First-principles data

HISS run on Ir2Cu3 (R-3m), (10-11)-oriented surface, 6.9 Å film (remark: doubtful: it includes the strain energy of another functional's geometry) finished: surface energy = 2.27 J/m²
HSE12s run on TaMo (P4/nmm), (100) surface, 4.8 Å film finished: work function = 3.71 eV
HISS run on Sc3Ag2Ga4 (C2/m), (001)-oriented surface, 14.5 Å film finished: calculated band gap = 0.00 eV
SevenNet-l3i5 (machine-learned potential) run on Zr5TiGa2C2 (Amm2) finished: transverse speed of sound in a polycrystal = 2.704 km/s, elastic Debye temperature = 347.9 K
PET-OMat-S (machine-learned potential) run on MoNiCu2 (P4mm) finished: formation energy = 0.06 eV per atom
EV93 run on BeTe (F-43m), Fe substituting for Be, 1 in 16 finished: net spin moment of the cell = 3.989 μB, largest spin moment on one atom = 3.225 μB
HSE06 run on RuRhCo (I4mm) (remark: doubtful: the run may have ended in a false, metastable or unconverged electronic or spin state) finished: density of states within about 0.4 eV of the Fermi level = 0.666 states/eV per atom, spin polarisation near the Fermi level = 16.84 %, largest spin moment on one atom = 2.249 μB
r2SCAN+SOC run on RuRh3 (Pm-3m) (remark: doubtful: it includes the strain energy of another functional's geometry) finished: formation energy = 0.04 eV per atom
HSE06 run on ilmenite nickel(II) titanate, (11-20)-oriented surface, 10.0 Å film (remark: not the ground state) finished: surface energy = 1.41 J/m²
r2SCAN+SOC run on La3P2 (R-3m), (11-20) surface, 6.2 Å film finished: work function = 2.77 eV
LAK run on InAl4PAs4 (Cm) finished: hole mass (harmonic mean over directions) = 0.327 m_e
PBEsol run on MnFe4PtNi2 (Cm) finished: formation energy = 0.04 eV per atom
N12 run on ScZr2Bi (Cmcm) finished: density of states within about 0.2 eV of the Fermi level = 0.966 states/eV per atom
HSE12s run on K2HSBr (P2_1/m), (010)-oriented surface, 14.4 Å film finished: calculated band gap = 4.11 eV
r2SCAN run on GeS, N substituting for S in a sheet, 3.7% N finished: height between the outermost atoms = 1.513 Å, mean distance from the doped site to its 3 nearest neighbours = 1.953 Å, change in area per atom = -1.002 %
HSE06 run on Ga3Al2N2P3 (Cm), (010) surface, 7.1 Å film finished: calculated band gap = 2.49 eV